Computed values

formula, symmetry, case, functional, result, observed
BaGaHSn, "P3m1, No. 156", -, r2SCAN meta-GGA, isochoric specific heat capacity (298 K) 0.242 J/g·K, -
S4SrTb2, "Pnma, No. 62", -, r2SCAN meta-GGA, wavenumber of the most intense infrared band 184 cm-1; IR intensity of the most intense mode 1174 km/mol; combined IR intensity of all vibrational modes 3331 km/mol; maximum polar-mode LO frequency ω_LO 351 cm-1, -
AgMnInTe3, Cm, at 300 K, r2SCAN+rVV10, percentage ratio of third-order to harmonic forces under classical thermal sampling 25; percentage contribution of four-phonon processes to the scattering of heat-carrying phonons 32; off-diagonal contribution to lattice thermal conductivity in percent 3, -
AlGaTe4Zn, "I-4, No. 82", -, r2SCAN and r2SCAN+rVV10, ordinary refractive index 2.848; refractive index for light polarized along the c axis 2.870, -
BaO3Te, "P21/m, No. 11", -, r2SCAN meta-GGA, low-frequency dielectric constant 13, "BaO3Te (phase not stated): static permittivity 10 (ceramic, microwave frequency)"
Bi2MgNi2Ti, "I-42d, No. 122", at 300 kelvin, r2SCAN meta-GGA, 50% thermal conductivity accumulation frequency 53 cm-1; 90% thermal conductivity accumulation frequency 89 cm-1, -
CuIrS4Sn, "Imma, No. 74", -, r2SCAN meta-GGA, isochoric specific heat capacity (298 K) 0.309 J/g·K, -
Bi5O12Y3, "I-43m, No. 217", -, r2SCAN meta-GGA, max. phonon frequency 667 cm-1; highest longitudinal-optic mode frequency at the Brillouin zone centre 654 cm-1; mean phonon frequency 289 cm-1; Debye temp. (from avg. phonon frequency) 554 K; largest phonon DOS gap 14 cm-1; zero-point energy (ZPE) 53.7 meV/atom, -